First-principles data

elementary step SiHCl₃* → H* + SiCl₃* on an Si-terminated MnP-type RhSi(011) slab (lattice setting b < a < c) carrying 12.6 preadsorbed Si per nm², 1.58 nm² surface supercell | optB88-vdW//rev-vdW-DF2 (remark: the same calculation in rev-vdW-DF2 missed its lab check on clean surfaces' barriers; the search may have missed a lower arrangement of the layer) | Ea from the adsorbed reactant: 0.39 eV | energy of the activated complex relative to the reactant in the gas phase: -0.15 eV
Ga-Zn-O in the amorphous phase (Ga:Zn at. ratio 5:1), O atom (bonded to 4 Ga; to 3 Ga without the defect; 2.53 Å from the defect) at an O vacancy holding two H (charge 0; as two H on metals; the missing O was bonded to 3 Ga; nearest metals Ga at 1.8 Å, Ga at 2.1 Å, Ga at 2.2 Å, Ga at 3.1 Å and Zn at 3.4 Å) | r²SCAN (remark: not checked against measurements; a learned potential made the glass; with the core hole its sign may differ) | initial-state contribution to the O 1s binding energy shift from the average over O atoms in the defect-free film: -0.14 eV | initial-state O 1s core-level binding energy shift relative to the same atom in the defect-free structure: -0.07 eV
amorphous oxide with a metal composition of In:Ga:Zn = 5:1:3, O atom (bonded to 4 In; 3.46 Å from the defect) at an O vacancy holding one H (charge -1; as H on metal; the missing O was bonded to 2 In, 1 Ga and 1 Zn; nearest metals Ga at 1.8 Å, In at 2.1 Å, In at 2.2 Å, Zn at 2.2 Å and In at 3.5 Å) | r²SCAN (remark: not checked against measurements; a learned potential made the glass; it may ionize in a larger cell; metals trap two of the electrons, and in HSE06 such forms are almost never as stable as charge +1; without the cell's charged background, about 0.2 eV higher per unit of positive charge; with the core hole its sign may differ) | initial-state contribution to the O 1s binding energy shift from the average over O atoms in the defect-free film: -0.34 eV | initial-state O 1s core-level binding energy shift relative to the same atom in the defect-free structure: -0.11 eV
4H-SiC [P63mc], C on Si's site next to vanadium (V, which isn't a vacancy) on Si's site, 4H polytype, charge 0, spin 1/2, on the quasi-cubic site of Si and the quasi-cubic site of Si, about C1 symmetry, nucleus: V with 4 C at 1.96 to 1.99 Å, part of the defect and with the most spin | PBEsol on HSE06 geometries | integrated spin magnetization in the atom's Voronoi volume: 0.892 electrons
a-InGaZnO₄ obtained at a quenching rate of 270 K ps⁻¹, Ga atom (bonded to 4 O; 3.16 Å from the defect) at interstitial H (charge +1; as a hydroxyl; nearest metals Ga at 2.4 Å, Zn at 2.5 Å, Ga at 3.2 Å, Ga at 3.3 Å and In at 3.4 Å) | HSE06 on r²SCAN geometries (remark: such values missed their lab check; a learned potential made the glass; the sign means little, as η is near 1) | nuclear quadrupole coupling constant C_Q of ⁷¹Ga: -10.1 MHz
[Fe(C₁₀H₁₂N₂O₈)]²⁻ dissolved in water, distorted octahedral, quintet, ligand bound by 2 amine N and 4 carboxyl O; ligand, in any protonation state: ethylenediaminetetraacetate | ωB97M-V/SMD//B3LYP-D4 with no outer waters | IAO net charge q(Fe): 1.37 e | intrinsic atomic orbital charge on the ethylenediaminetetraacetate ligand: -3.37 e | atomic spin population of iron: 3.75
In-Ga-O in the amorphous phase (In:Ga at. ratio 1:2), O atom (bonded to 3 Ga; to 4 Ga without the defect; 1.68 Å from the defect) at an O vacancy (charge +2; the missing O was bonded to 3 Ga; nearest metals Ga at 1.9 Å, Ga at 2.2 Å, Ga at 2.6 Å, In at 2.8 Å and Ga at 3.1 Å) | LAK on r²SCAN geometries (remark: such values missed their lab check; a learned potential made the glass; includes a lasting rearrangement of the glass) | oxygen-17 quadrupolar coupling C_Q: 5.61 MHz
polar orthorhombic (Pca21) Hf₀.₂₅Zr₀.₇₅O₂ with Sc on 6.25% of the cation sites and compensating vacancies on 1.56% of the O sites, 0 GPa, Zr₂₃Hf₇Sc₂O₆₃ quasirandom supercell, single configuration | HSE06 on r²SCAN+rVV10 geometries (remark: not checked against measurements) | calculated VBM–CBM gap (counting any defect levels): 5.01 eV
zinc-blende gallium arsenide [F4̄3m], Au(Ga) defect, neutral charge state, spin moment 2 μB, defect density 1×10²⁰ cm⁻³ | r²SCAN + T-matrix and Boltzmann transport (remark: this method missed its lab check; leaves out scattering by the defect's spin or reorientation; rough, as its electronic state depends on the k-points; sensitive to a small gap between the defect's levels) | κ_lat(200 K): 21.9 W m-1 K-1 | κ_lat(400 K): 13.7 W m-1 K-1 | κ_lat(600 K): 10.0 W m-1 K-1
quartz (silica) [P3₂21], Hf(Si)–Cuᵢ complex, charge 0, spin 1/2, about C1 symmetry, nucleus: O with 1 Si at 1.59 Å and 1 Hf at 1.98 Å, 2.56 Å from the atom with the most spin | PBEsol on HSE06 geometries (remark: this charge is never the stable one) | isotropic ¹⁷O HFCC: -41.1 MHz | anisotropic ¹⁷O hyperfine coupling constant b (A∥ = a + 2b): -14.9 MHz | CQ(¹⁷O): -2.32 MHz | integrated spin magnetization in the atom's Voronoi volume: 0.108 electrons
HfO₂(1̄11) (monoclinic, hydroxylated, terminal OH 2.3/nm², bridging OH 2.3/nm²), band of the antisymmetric Hf-O stretch of O bonded to four Hf (mixed with the symmetric Hf-O stretch of OH bonded to two Hf; Hf-O stretch of O bonded to C and Hf; one mode per cell) at the reacting site after the step O-H* + Hf(OMe)4 → O-Hf(OMe)3* + MeOH, 1.3 nm² supercell | r²SCAN+rVV10 (remark: the product may have lower forms) | average interatomic distance in the bonds that stretch: 2.141 Å | interatomic force constant along the bond axis, from the Cartesian Hessian: 4.8 eV/Å²
gas-phase reaction of SiCl₂(CH₃)(N(CH₃)₂) with HCl giving SiCl₃N(CH₃)₂ and CH₄ | transition-state theory with Eckart tunneling on PW6B95-D3(BJ)//ωB97X-D3(BJ) (remark: the same calculation in ωB97M-V missed its lab check on rates) | log10 rate constant (cm3 molecule-1 s-1, 100 °C, high-P limit): -39.9 | log10 rate constant (cm3 molecule-1 s-1, 200 °C, high-P limit): -34.4 | log10 rate constant (cm3 molecule-1 s-1, 300 °C, high-P limit): -30.8 | log10 rate constant (cm3 molecule-1 s-1, 400 °C, high-P limit): -28.3
O₃* → O₂* + O* on Ru(101̄5) with 2.4 Me-amd per nm², 1.69 nm² cell, Me-amd: N,N'-dimethylacetamidinate | RPBE//rev-vdW-DF2 (remark: an adsorbed state may be short-lived; it may split as it lands; no saddle, as the path falls straight to the products; a reactant or product has no intact minimum) | maximum of the proposed path's energy profile (separately adsorbed products set to zero): 2.33 eV
a single Sn adatom on Ir(111) | transition-state theory on PBEsol with r²SCAN+rVV10's prefactor (remark: the same calculation in r2SCAN+rVV10 missed its lab check on barriers; only a scale, as the barrier is under 3 kT) | hopping rate per path in the easiest direction at 250 °C: 9.6e+10 s⁻¹ | hopping rate per path in the easiest direction at 400 °C: 1.8e+11 s⁻¹
fully passivated Ge(100)-2×1 with one SH on each dimer atom along one side of the row and one H on each along the other, band of the S-H stretch of SH bonded to Ge (one mode per cell) at the reacting site before the step S-H* + SiMe3(NMe2) → S-SiMe3* + HNMe2, 1.3 nm² supercell | rev-vdW-DF2 | average interatomic distance in the bonds that stretch: 1.359 Å
the aqueous cleavage of the Mo-N bond of MoO2(OH)-NHMoO2OH (a cluster model of the oxidised surface of a nitride of Mo) by H2O2 (keeping its O-O bond), 3 further explicit waters, etchant at 1 mol/L, a path on which the metal first binds the new group | ωB97M-V/SMD//B3LYP-D4 (remark: this method missed its lab check; the metal has fewer neighbors than in many solids, so may react far more easily than its film; the metal may hold too few waters; ωB97M-V's barriers on metals are below measured ones; forms with a further bridge, which can be much lower, were left out) | activation free energy at 25 °C (largest rise from the reactants or any earlier minimum): 20.7 kJ mol⁻¹ | base-10 logarithm of the per-bond Eyring rate in s⁻¹ at 25 °C and an etchant concentration of 1 mol L⁻¹: 9.2
the gas-phase ligand exchange Hf(N(CH3)2)4 + SiH2I2 → Hf(N(CH3)2)3I + SiH2IN(CH3)2 | r²SCAN-D4//ωB97X-D3(BJ) (remark: not checked against measurements) | 298 K reaction enthalpy: -106.3 kJ mol⁻¹
gaseous CH2FCN, name: fluoroacetonitrile | binary-encounter-Bethe (BEB) theory on G0W0 levels//ωB97X-D3(BJ) (remark: this method missed its lab check) | peak total electron-impact ionisation cross-section: 6.61 Å²
Ru at the Σ19 (331)[11̄0] symmetric-tilt GB of fcc Cu, dopant on Cu site, 3.59 dopant atoms/nm² | r²SCAN | nearest-neighbor Ru-Ru distance (shortest): 2.53 Å | nearest-neighbor Ru-Cu distance (shortest): 2.62 Å | Bader partial charge on the Ru solute: -0.15 e | Δδn (normal expansion, relative to clean GB): 0.04 Å
β-Si3N4(0001) with 6.0 NH2 and 6.0 NH per nm², band of the N-H stretch of weakly hydrogen-bonded NH2 bonded to Si (one mode per cell) at the reacting site before the step N-HfCl2(NH2)* + NH3 → N-HfCl(NH2)2* + HCl (earlier: HfCl4 binds at N-H and loses Cl as HCl, then NH3 replaces the grafted group's Cl with NH2, releasing HCl), 1.5 nm² cell | r²SCAN+rVV10 (remark: not checked against measurements) | per-cell infrared absorption intensity for light polarized normal to the surface: 14 km/mol
LaCl₃(101̄0) facet, reaction La(NMe2)3* → La vacancy + La(NMe2)3(g) at a top La atom (originally bonded to 8 Cl), surface unit cell of 1.96 nm² | r²SCAN+rVV10 (remark: not checked against measurements; a state may be metastable) | E_des of the etch product: 4.38 eV
c-indium oxide, Re(In) defect, 6-fold O-coordinated In site, mean distance 2.18 Å, total magnetic moment 2 μB for q = +2 and 3 μB for q = +1, metastable configuration for q = +2 | HSE06 (remark: the host also self-traps holes; such values missed their lab check) | full width at half maximum of the emission band at 0 K for hole capture at charge +1: 0.48 eV
pristine (110) facet of Ta, ordered monolayer of the carboxylic acid C13H10O2 (R-COOH → RCOO* + ½ H2, R = biphenyl-4-yl), 5.21 molecules/nm², 2 per cell | optB88-vdW on rev-vdW-DF2 geometries (remark: this kind of calculation missed its lab check; such changes were mostly too negative; noisy by about 0.05 eV; a carboxylate has bent over, and binds through its carbon too) | work function shift relative to the uncoated surface: -1.47 eV
O vacancy in the vicinity of the a-Al₂O₃/a-ZrO₂ interface, site in the amorphous Al₂O₃ film, 4.1 Å off interface 1, CN = 3 (Al) | HSE06 (remark: one site in one model) | total spin moment in charge state +1: 1 Bohr magnetons | closest Al–Al distance across the vacancy at charge +1: 2.64 Å | Hirshfeld spin population of the most spin-polarized atom, Al, charge state +1: 0.30 Bohr magnetons